First-principles data

## Ga₃PdSc₄ (#123)
HSE12 results
calculated energy band gap: 0.00 eV

## HfTiSe2Te2 (P3m1), As substituting for Te (site 1 of 4), 1 in 12
HSEsol results
DOS near EF (about ±0.4 eV): 0.201 states/eV per atom

## BaCu2InS4 (I-42m)
DFT-PBEsol results
heat of formation: -0.80 eV/atom

## Sc4Rh2AuCu (R-3m)
DFT (r2SCAN) results
DOS near EF (about ±0.4 eV): 0.573 states/eV per atom

## Ca2Cu3O5 (Cmmm), Ag substituting for Ca, 1 in 8
hybrid DFT (HSE06) results
substitutional energy: 6.37 eV

## MoP₂V(101̄0) surface (#164), t_film = 8.1 Å
vdW-DF3-opt1 results
remark: doubtful: it includes the strain energy of another functional's geometry
surface energy γ: 2.01 J/m^2

## Al₉Cu₂Ir (#123), V_{Cu}⁰ defect, relative to the pure elements, supercell of 48 atoms
PET-MAD-S 1.6 (machine-learned potential) results
energy of formation: 0.95 eV

## As₂Ga₃InN₂ (#6), As_{N}⁰ defect (next to 3 Ga and 1 In), relative to the pure elements, supercell of 32 atoms
DFT-PBEsol results
energy of formation: -0.72 eV

## AlCoMn₂ (#216), Nb_{Co} defect, sublattice concentration 1/8
DFT (r2SCAN) results
remark: doubtful
total magnetic moment per cell: 60 Bohr magnetons
largest on-site spin moment: 3.630 Bohr magnetons

## Fe₂Ir₉Ni (#123), V_{Ni}⁰ defect, relative to the pure elements, supercell of 48 atoms
r²SCAN+rVV10 results
remark: doubtful: the cells may be in different spin or electronic states, so their differences needn't come from the stated change
energy of formation: -3.06 eV

## Fe₄Ga₄Y₃(001) surface (#217), t_film = 10.9 Å
hybrid DFT (HSE06) results
remark: doubtful: it includes the strain energy of another functional's geometry
surface energy γ: 1.40 J/m^2

## Ru2CoCuAl4, (110) film, about 8 Å thick, with Ni for the outermost Al
DFT-PBEsol results
calculated energy band gap: 0.00 eV

## In₂Te₅ (#12), nanosheet, layer count 4
HSE06+D3 results
E_vac − E_VBM: 5.26 eV

## HfP₂Sc(110) surface (#141), t_film = 3.7 Å
DFT-PBEsol results
surface energy γ: 1.61 J/m^2

## zeta-N₃Ti₄(112̄0) surface, t_film = 5.9 Å
optPBE-vdW results
WF: 3.38 eV

## B20 GeRu, Ti_{Ru} defect, sublattice concentration 1/16
DFT (LDA) results
remark: doubtful: it includes the strain energy of another functional's geometry
substitutional energy: -0.88 eV

## GdInNi₄ (#216)
DFT (r2SCAN) results
DOS near EF (about ±0.4 eV): 0.727 states/eV per atom
electron spin polarization in an energy window around EF: 10.78 %
largest on-site spin moment: 6.829 Bohr magnetons

## Mg₈Pd₂Sn₃(100) surface (#65), t_film = 8.7 Å
DFT (r2SCAN) results
average distance from each atom to its closest neighbor: 2.779 Å
height difference between the highest and lowest nuclei in the film: 8.090 Å
shortest nearest-neighbor distance: 2.680 Å

## AlLuPt(001) surface (#62), t_film = 11.5 Å
DFT (r2SCAN) results
surface energy γ: 1.70 J/m^2

## Al₄Ba₂Ga₃Zn (#21)
DFT (r2SCAN) results
DOS near EF (about ±0.4 eV): 0.276 states/eV per atom

## Sr2Pd4GeAs3 (C222)
hybrid DFT (HSE06) results
DOS near EF (about ±0.4 eV): 0.413 states/eV per atom

## Co₄FeMn₅(110) surface (#123), t_film = 5.9 Å
PET-OMat-S (machine-learned potential) results
surface energy γ: 2.39 J/m^2

## Ru₂SiTi, slab model of the (110) surface, thickness ≈ 15 Å, Sn substituted for the outermost Si
WC results
DOS near EF (about ±0.2 eV): 0.397 states/eV per atom

## Co₄Ge₆Sr, slab model of the (001) surface, slab thickness of about 8 Å, surface indexed in the ordered cell
vdW-DF-cx results
E_vac − E_VBM: 4.42 eV